Mg6Ni(1-20) slab (P-1), non-spin-polarized; r2SCAN; γ_surf: 0.77 J/m^2
Rb6MgBr8 (Fm-3m), (511) surface; r2SCAN; γ_surf: 0.17 J/m^2
ordered AlAs0.875P0.125(100) slab (F-43m); r2SCAN; γ_surf: 1.24 J/m^2
ordered Ba0.5Ca0.5P2O6(011) slab (P2_1/c); r2SCAN+rVV10 (remark: perhaps lowered by a distortion); γ_surf: 0.70 J/m^2
P2Cl4(101) slab (P-1); r2SCAN+rVV10; γ_surf: 0.10 J/m^2
Heusler Co2TiAl(110) slab; r2SCAN; γ_surf: 2.54 J/m^2
Y2SiSe(105) slab (I4_1/amd); r2SCAN+rVV10; γ_surf: 1.16 J/m^2
MgCdTe2 (P-4m2), (210) surface; r2SCAN; γ_surf: 0.42 J/m^2